Simulation summary

We ran PBE0-D3(BJ)//ωB97X-D3(BJ) on the gas-phase dissociative electron attachment e⁻ + AsH2(tBu) → AsH2 + tBu⁻ (remark: not checked against measurements) and found that its thermochemical onset at 0 K is 2.52 eV. When the gas-phase electron-impact dissociative ionization FeOF + e⁻ → O⁺ + FeF + 2e⁻ is calculated with CCSD(T)//ωB97X-D3(BJ) (remark: not checked against measurements; a large triples correction; a ground state's spin is unsure), the thermochemical onset at 0 K is 18.12 eV. When the gas-phase dissociative electron attachment e⁻ + ScEtCl2 → ScCl2⁻ + C2H5 is calculated with ωB97M-V//ωB97X-D3(BJ) (remark: not checked against measurements), the thermochemical onset at 0 K is 1.28 eV. We ran PBE0-D3(BJ)//ωB97X-D3(BJ) on the gas-phase dissociative ionization e⁻ + Zn(OSiMe3) → Zn + OSiMe3⁺ (rearranged) + 2 e⁻ (remark: not checked against measurements) and found that its thermochemical onset at 0 K is 7.97 eV. We ran B2GP-PLYP-D3(BJ)//ωB97X-D3(BJ) on the gas-phase dissociative ionization e⁻ + FeCpH → FeH + Cp⁺ + 2 e⁻ (remark: not checked against measurements; spin-contaminated) and found that its thermochemical onset at 0 K is 12.17 eV. When the gas-phase dissociative electron attachment e⁻ + SiMe3(NC4H8) → SiMe2(NC4H8)⁻ + CH3 (ligand: pyrrolidino) is calculated with B2GP-PLYP-D3(BJ)//ωB97X-D3(BJ) (remark: not checked against measurements), the thermochemical onset at 0 K is 3.01 eV. We ran CCSD(T)//ωB97X-D3(BJ) on the reaction SiH3SiH(g) + e⁻ → SiH⁺(g) + SiH3(g) + 2e⁻ (remark: not checked against measurements) and found that its thermochemical onset at 0 K is 10.53 eV. When the reaction (CF3)2CHOH(g) + e⁻ → CF3CHOH⁺(g) + CF3(g) + 2e⁻ (parent molecule: hexafluoroisopropanol) is calculated with PBE0-D3(BJ)//ωB97X-D3(BJ), the thermochemical onset at 0 K is 11.86 eV. When the fragmentation of an isolated GaF3(CO) molecule into GaF3⁻ and CO upon electron attachment is calculated with r2SCAN-D4//ωB97X-D3(BJ) (remark: not checked against measurements), the thermochemical onset at 0 K is -1.39 eV. When the gas-phase dissociative ionization e⁻ + Si(OMe)3(OAc) → Si(OMe)3⁺ + OAc + 2 e⁻ is calculated with PBE0-D3(BJ)//ωB97X-D3(BJ) (remark: not checked against measurements), the thermochemical onset at 0 K is 11.27 eV. We ran r2SCAN-D4//ωB97X-D3(BJ) on electron-impact cracking of SiHCl2I gas to SiHCl2⁺ + I + 2e⁻ (remark: not checked against measurements) and found that its thermochemical onset at 0 K is 10.96 eV. When gas-phase negative ion formation via e⁻ + GeF2Br2 → GeFBr2 + F⁻ is calculated with ωB97M-V//ωB97X-D3(BJ) (remark: not checked against measurements), the thermochemical onset at 0 K is 1.69 eV. We ran ωB97M-V//ωB97X-D3(BJ) on the gas-phase dissociative ionization e⁻ + Ir(hfac)(C2H4)2 → Ir(hfac)(C2H4)⁺ + C2H4 + 2 e⁻ (hfac: hexafluoroacetylacetonato) (remark: not checked against measurements) and found that its thermochemical onset at 0 K is 9.98 eV. We ran r2SCAN-D4//ωB97X-D3(BJ) on the gas-phase dissociative electron attachment e⁻ + Si(NEt2)2 → Si(NEt2)⁻ + NEt2 (remark: not checked against measurements; a ground state's spin is unsure) and found that its thermochemical onset at 0 K is 2.87 eV. We ran r2SCAN-D4//ωB97X-D3(BJ) on the gas-phase dissociative ionization e⁻ + ZnCl2(NCMe) → ZnCl(NCMe) + Cl⁺ + 2 e⁻ (NCMe: acetonitrile) (remark: not checked against measurements) and found that its thermochemical onset at 0 K is 17.58 eV. When the gas-phase ion-pair formation e⁻ + SnF(NH2)3 → Sn(NH2)3⁺ + F⁻ + e⁻ is calculated with CCSD(T)//ωB97X-D3(BJ) (remark: not checked against measurements; a structure keeps a stray imaginary mode), the thermochemical onset at 0 K is 8.36 eV. We ran PBE0-D3(BJ)//ωB97X-D3(BJ) on gas-phase negative ion formation via e⁻ + NiH2 → NiH + H⁻ (remark: not checked against measurements; a ground state's spin is unsure) and found that its thermochemical onset at 0 K is 1.37 eV. We ran B2GP-PLYP-D3(BJ)//ωB97X-D3(BJ) on the gas-phase ion-pair formation e⁻ + Si(nPr)F2 → SiF2⁻ + nPr⁺ (rearranged) + e⁻ (remark: not checked against measurements) and found that its thermochemical onset at 0 K is 8.56 eV. We ran ωB97M-V//ωB97X-D3(BJ) on the gas-phase dissociative electron attachment e⁻ + BMe(OH2) → B(OH2) + CH3⁻ (remark: not checked against measurements) and found that its thermochemical onset at 0 K is 3.95 eV. We ran CCSD(T)//ωB97X-D3(BJ) on the gas-phase dissociative ionization e⁻ + SeEtF → SeF⁺ + C2H5 + 2 e⁻ (remark: not checked against measurements) and found that its thermochemical onset at 0 K is 12.47 eV. When the gas-phase dissociative electron attachment e⁻ + TiEtCl3 → TiEtCl2⁻ (rearranged) + Cl is calculated with PBE0-D3(BJ)//ωB97X-D3(BJ) (remark: not checked against measurements), the thermochemical onset at 0 K is 2.77 eV. We ran PBE0-D3(BJ)//ωB97X-D3(BJ) on the gas-phase dissociative electron attachment e⁻ + WCl5(NHMe2) → WCl4(NHMe2)⁻ + Cl (remark: not checked against measurements) and found that its thermochemical onset at 0 K is 0.77 eV. When gas-phase negative ion formation via e⁻ + SnHBr2 → SnHBr + Br⁻ is calculated with PBE0-D3(BJ)//ωB97X-D3(BJ) (remark: not checked against measurements), the thermochemical onset at 0 K is -1.22 eV. When gas-phase negative ion formation via e⁻ + IrCl2Br → IrClBr + Cl⁻ is calculated with B2GP-PLYP-D3(BJ)//ωB97X-D3(BJ) (remark: not checked against measurements), the thermochemical onset at 0 K is -0.92 eV. We ran ωB97M-V//ωB97X-D3(BJ) on the gas-phase ion-pair formation e⁻ + MeCN → CMe⁻ + N⁺ + e⁻ (parent molecule: acetonitrile) (remark: not checked against measurements) and found that its thermochemical onset at 0 K is 23.28 eV. We ran CCSD(T)//ωB97X-D3(BJ) on the gas-phase dissociative ionization e⁻ + InH2(OSiMe3) → InH(OSiMe3)⁺ + H + 2 e⁻ (remark: not checked against measurements) and found that its thermochemical onset at 0 K is 9.72 eV. We ran B2GP-PLYP-D3(BJ)//ωB97X-D3(BJ) on the gas-phase dissociative ionization e⁻ + Ta(NEt)Cl3 → Ta(NEt)Cl2 + Cl⁺ + 2 e⁻ (remark: not checked against measurements) and found that its thermochemical onset at 0 K is 17.88 eV. We ran r2SCAN-D4//ωB97X-D3(BJ) on the gas-phase dissociative electron attachment e⁻ + Zr(iPr)(OMe)3 → Zr(OMe)3 + iPr⁻ (remark: not checked against measurements) and found that its thermochemical onset at 0 K is 2.82 eV. We ran ωB97M-V//ωB97X-D3(BJ) on the formation of the Si(SiH3)2⁺/H⁻ ion pair in electron collisions with free SiH(SiH3)2 molecules (remark: not checked against measurements) and found that its thermochemical onset at 0 K is 10.04 eV. When the gas-phase dissociative ionization e⁻ + BH3(NCMe) → BH3 + MeCN⁺ + 2 e⁻ (NCMe: acetonitrile) is calculated with PBE0-D3(BJ)//ωB97X-D3(BJ) (remark: not checked against measurements), the thermochemical onset at 0 K is 12.84 eV. When the formation of the OsOCl⁺/O⁻ ion pair in electron collisions with free OsO2Cl molecules is calculated with ωB97M-V//ωB97X-D3(BJ) (remark: not checked against measurements; a ground state's spin is unsure), the thermochemical onset at 0 K is 13.68 eV. When the gas-phase dissociative electron attachment e⁻ + RhCl(NH2) → RhCl + NH2⁻ is calculated with PBE0-D3(BJ)//ωB97X-D3(BJ) (remark: not checked against measurements; a ground state's spin is unsure), the thermochemical onset at 0 K is 1.89 eV.